Computed values

Q: What does LDA give for a vanadium-on-Si substitution (site 1 of 2) in monoclinic GeSi2N4 (Cc) (substitution level 1/8)?
A: The net spin moment of the cell is 1 μB and the largest spin moment on one atom is 0.678 μB.

Q: What does r²SCAN give for neutral Zn on the Se site in rhombohedral Zn2SeTe (R3m) (28 atoms/cell)?
A: The net spin moment of the cell is 2 μB and the largest spin moment on one atom is 0.245 μB.

Task: estimate the r²SCAN result for neutral Ga on the As site (next to 4 Ga) in orthorhombic InGaAsP (Pmm2) (24 atoms/cell) (remark: doubtful).
Answer: net spin moment of the cell 0.469 μB and largest spin moment on one atom 0.059 μB

Q: What does GGA-PBE give for a Ni-on-Zn substitution (site 1 of 2) in trigonal Mg3CdZn2O6 (P3m1) (substitution level 1/6) (remark: doubtful: the moment doesn't fit the electron count, so bands are partly filled on this k-mesh)?
A: The net spin moment of the cell is 2.125 μB and the largest spin moment on one atom is 1.523 μB.

Q: What does WC give for a Sc-on-Zr substitution (4-fold site) in tetragonal Zr3GeO8 (I-42m) (substitution level 1/6)?
A: The net spin moment of the cell is 0.989 μB and the largest spin moment on one atom is 0.111 μB.

Q: What does GGA-PBE give for a neutral Zn monovacancy in tetragonal Zn2SSe (P-4m2) (32 atoms/cell) (remark: doubtful: the moment doesn't fit the electron count, so bands are partly filled on this k-mesh)?
A: The net spin moment of the cell is 0.889 μB and the largest spin moment on one atom is 0.103 μB.

Task: estimate the PBE+U result for a N-on-O substitution (site 1 of 8) in monoclinic HfTi3O8 (Cm) (substitution level 1/24).
Answer: net spin moment of the cell 1 μB and largest spin moment on one atom 0.708 μB

Task: estimate the r²SCAN result for a Cl-on-O substitution (2-fold site) in hexagonal Al2H3P3O9 (P63/m) (substitution level 1/18).
Answer: net spin moment of the cell 1 μB and largest spin moment on one atom 0.136 μB

Q: What does GGA-PBE give for a N-on-O substitution (site 5 of 6) in monoclinic La3YO6 (Cm) (16.7% N doping)?
A: The net spin moment of the cell is 1 μB and the largest spin moment on one atom is 0.699 μB.

Q: What does PBE+D3(BJ) give for a neutral W monovacancy in 2H-tungsten(IV) selenide (P63/mmc) (24 atoms/cell) (remark: doubtful: the moment doesn't fit the electron count, so bands are partly filled on this k-mesh)?
A: The net spin moment of the cell is 0.750 μB and the largest spin moment on one atom is 0.086 μB.

Task: estimate the RPBE result for a neutral N interstitial in monoclinic Ge2SiN4 (Cc) (28 atoms/cell).
Answer: net spin moment of the cell 1 μB and largest spin moment on one atom 0.321 μB

Task: estimate the LDA result for a C-on-N substitution (site 3 of 8) in monoclinic Ga3V3N8 (Pm) (substitution level 1/16).
Answer: net spin moment of the cell 0.995 μB and largest spin moment on one atom 0.584 μB

Task: estimate the r²SCAN+rVV10 result for a Re-on-Mo substitution in hexagonal WMoS4 (P-6m2) (substitution level 1/4) (remark: doubtful).
Answer: net spin moment of the cell 0.125 μB and largest spin moment on one atom 0.064 μB

Task: estimate the r²SCAN result for a neutral N monovacancy (next to 1 Al, 1 Ga and 2 Sc) in monoclinic ScGaAl2N4 (Pm) (+3% biaxial strain in the (010) plane ({11-20} of the parent hexagonal lattice), 32-atom supercell).
Answer: net spin moment of the cell 1 μB and largest spin moment on one atom 0.153 μB

Task: estimate the GGA-PBEsol result for a neutral Ge interstitial in trigonal GeSi3 (P3m1) (36 atoms/cell).
Answer: net spin moment of the cell 0.002 μB and largest spin moment on one atom 0.000 μB

Q: What does GGA-PBEsol give for a C-on-N substitution (next to 4 Si) in rhombohedral GeSi5N8 (R-3m) (substitution level 1/16) (remark: doubtful)?
A: The net spin moment of the cell is 0.121 μB and the largest spin moment on one atom is 0.038 μB.

Task: estimate the r²SCAN+rVV10 result for neutral Sn on the Mn site in ilmenite-type manganese metastannate (40 atoms/cell).
Answer: net spin moment of the cell 5 μB and largest spin moment on one atom 4.152 μB

Q: What does PBE+D3 give for a C-on-N substitution (site 1 of 2) in beta-trisilicon tetranitride (substitution level 1/24)?
A: The net spin moment of the cell is 1 μB and the largest spin moment on one atom is 0.740 μB.

Task: estimate the GGA-PBEsol result for a Pb-on-Al substitution (site 2 of 4) in monoclinic Al8As7Sb (C2) (substitution level 1/16) (remark: doubtful: the moment doesn't fit the electron count, so bands are partly filled on this k-mesh).
Answer: net spin moment of the cell 0.666 μB and largest spin moment on one atom 0.063 μB

Q: What does r²SCAN give for a S-on-N substitution in trigonal SrMg2N2 (P-3m1) (substitution level 1/12) (remark: doubtful)?
A: The net spin moment of the cell is 0.188 μB and the largest spin moment on one atom is 0.016 μB.

Task: estimate the GGA-PBEsol result for a Li-on-Zn substitution in tetragonal ZnIn2S4 (zinc thioindate) (I41/amd) (substitution level 1/4) (remark: doubtful: the moment doesn't fit the electron count, so bands are partly filled on this k-mesh).
Answer: net spin moment of the cell 0.773 μB and largest spin moment on one atom 0.041 μB

Task: estimate the GGA-PBE result for a neutral Ge monovacancy in cubic Ge3N4 (trigermanium tetranitride) (I-43d) (28 atoms/cell).
Answer: net spin moment of the cell 4.001 μB

Q: What does RPBE give for a neutral Si monovacancy (site 1 of 2) in tetragonal HfSnSi2O8 (I-4m2) (36 atoms/cell)?
A: The net spin moment of the cell is 4 μB and the largest spin moment on one atom is 0.862 μB.

Task: estimate the LDA result for a neutral Mg-on-Si antisite in Mg2SnSiN4 (I-4) (32-atom cell).
Answer: net spin moment of the cell 2 μB and largest spin moment on one atom 0.227 μB